crystal	system	theory	remark	Si-N distance at the transition state (a bond that the reaction forms) [Å]	Si-Cl distance at the transition state (a bond that the reaction breaks) [Å]	lower bound on the transition state's imaginary frequency [cm-1]
bare β-phase Si3N4 (0001) surface	reaction SiCl3* → SiCl2* + Cl* (further dissociation; following Si2Cl6 → SiCl3* + SiCl3*; the grafted Si is bonded to one N of the surface; SiCl3 = trichlorosilyl), in-plane supercell area 1.50 nm²	r2SCAN+rVV10	the starting surface has a lower form	3.27	2.28	131